DFT results

According to LAK on r2SCAN geometries, an O atom (bonded to 3 In and 1 Ga; to 2 In and 1 Ga without the defect; 3.28 Å from the defect) at interstitial H (charge -1; as a hydroxyl; nearest metals Ga at 2.4 Å, In at 2.5 Å, In at 2.7 Å, In at 2.9 Å and In at 3.1 Å) in InGaZnO$_{4}$ in the amorphous phase (remark: such values missed their lab check; a learned potential made the glass; metals trap two of the electrons, and in HSE06 such forms are almost never as stable as charge +1; includes a lasting rearrangement of the glass) has a C_Q(¹⁷O) of -2.30 MHz.